tetragonal silicon ditelluride (SiTe₂) (I-4); hybrid DFT (HSE06); calculated direct gap Eg^dir 2.09 eV; calculated fundamental gap including spin–orbit effects 2.11 eV
alpha-PbO2-type GeO2 (Pbcn); DD-r2SCANH with spin-orbit coupling; calculated bandgap 5.25 eV [expt.: GeO2 (rutile, P42/mnm): band gap = 4.6 eV]
monoclinic Rh₂TiGa (C2/m); DFT (r2SCAN); bulk modulus K 213 GPa
hexagonal Re₂B₃ (P-6m2), dilute limit of Cu doping; DFT (r2SCAN); solution energy of Cu 3.09 eV; ΔH_sol(Cu) at saturation 3.09 eV; Cu impurity relaxation volume Ω_rel -0.9 Å³; heat of solution at saturation minus that from the element 0.00 eV
hexagonal ScMnP (P-62m); DFT (r2SCAN); E_form -1.10 eV atom⁻¹
YMgAlGeO6 (C2/c); an optimally tuned hybrid with spin-orbit coupling; calculated bandgap 6.82 eV
cubic Cu₂₄Al₇Sb (Pm-3m), (111) slab; DFT (r2SCAN); γ_surf 1.34 J/m^2
NaSr2I5 (Pbam); HSE06+D3; calculated direct gap Eg^dir 3.77 eV; mass density 4.91 g/cm3
monoclinic Mn₅O₈ (C2/m); r2SCAN+U; overpotential for water oxidation to O₂ 0.60 V; ΔG(OH* → O*) 1.83 eV; OH adsorption free energy 0.72 eV
tetragonal indium nitride (InN) (P4/nmm); r2SCAN+rVV10; magnetic moment per atom 0.00 μ_B/atom
orthorhombic Mg₂Ta₂Mo₃N₈ (Cmcm); TASK; calculated bandgap 0.00 eV
Y2Te3 (Fddd); r2SCAN+rVV10; modulus of elasticity in shear 23 GPa; modulus of elasticity 57 GPa
Sr3AsI3 (I4132); hybrid DFT (HSE06); calculated direct gap Eg^dir 2.63 eV
monoclinic Ca₄H₅(NH)(NH₂) (Cm); DFT (r2SCAN); energy relative to competing phases 50 meV atom⁻¹
tetragonal K₂PbHgS₄ (I-42m); hybrid DFT (HSE06); calculated direct gap Eg^dir 2.28 eV
rhombohedral MnCo₄Pt₃ (R-3m), (0001) slab, slab: large; learned potential, on a structure that it relaxed and DFT didn't; ΔE_O* (MLFF energy and relaxation, not DFT-relaxed) 1.57 eV